Compound; Case; Theory; Remark; Molecular adsorption energy, E(surface + molecule) − E(surface) − E(molecule) [eV]
OH-terminated amorphous SiO2 (4.1 OH nm⁻²); "bis(ethylcyclopentadienyl)ruthenium adsorbed on a full inhibitor layer of hexamethyldisilazane (bound by SiMe3(NHSiMe3) + H* → SiC3H9* + SiC3H11N; 2.8 per nm²), less one molecule per cell,, simulation cell cross-section 1.45 nm²"; ωB97M-V//r2SCAN+rVV10; "not checked against measurements; one patch of a glass that a learned potential made; the slab has a lower form"; -0.83